Computed values

## Ag₃Fr₃Sb₂ (R3̄m, #166)
PBEsol results
remark: doubtful
mean electron effective mass: 0.27 m_e

## BeCl₄Cu₂ (I4̄2m, #121)
PBEsol+U results
mean electron effective mass: 0.36 m_e

## ordered Si₀.₅Ge₀.₅SbSe₃ (R3, #146)
rev-vdW-DF2 results
remark: doubtful: the gap is so narrow that the bands may be inverted
mean electron effective mass: 0.12 m_e

## BeCd₃S₂Te₂ (R3m, #160)
OFR2 results
mean electron effective mass: 0.11 m_e